Calculated properties

α-cristobalite SiO2(101) with 2.4 OSiMe3 and 2.4 OH per nm², surface O atom (bonded to H and Si, and to Al of the adsorbate; 3.3 Å below the adsorbate-free surface's top heavy atom) beside intact adsorbed AlMe2(OiPr), coverage 0.61 per nm² | PBEsol ΔSCF on r2SCAN+rVV10 geometries (remark: its lab check passed, but had no case like this; one of several forms of this termination) | binding energy E_b of the oxygen 1s level with respect to the vacuum level of the surface without adsorbates (calibrated to one measured line) 538.71 eV | binding energy offset of the oxygen 1s photoemission peak from the substrate's own peak 1.49 eV
hydroxylated monoclinic HfO2(-111), with 2.3 terminal OH and 2.3 bridging OH per nm², O atom (bonded to C, and to Hf of the surface) of intact adsorbed acetic acid, coverage 0.76 per nm² | r2SCAN ΔSCF on r2SCAN+rVV10 geometries (remark: its lab check passed, but had no case like this; at best metastable, as a reacted form is lower) | binding energy E_b of the oxygen 1s level with respect to the vacuum level of the surface without adsorbates (calibrated to one measured line) 537.44 eV | binding energy offset of the oxygen 1s photoemission peak from the substrate's own peak 2.24 eV | O 1s BE shift from the substrate line (initial-state part only) 0.95 eV | final-state (screening) contribution to the O 1s binding energy shift from the substrate line 1.29 eV